{"compound": "a-InGaZnO (In:Ga:Zn = 1:4:1)", "system": "Ga atom (bonded to 5 O; 2.80 Å from the defect) at an O vacancy holding two H (charge +2; as one H on metal and a hydroxyl; the missing O was bonded to 1 In, 1 Ga and 1 Zn; nearest metals Ga at 2.0 Å, In at 2.2 Å, Zn at 2.2 Å, Ga at 3.2 Å and Ga at 3.8 Å)", "method": "DFT (r2SCAN)", "remark": "such values missed their lab check; a learned potential made the glass", "quadrupole coupling C_Q of ⁷¹Ga [MHz]": 17.5, "field-gradient asymmetry η": 0.17}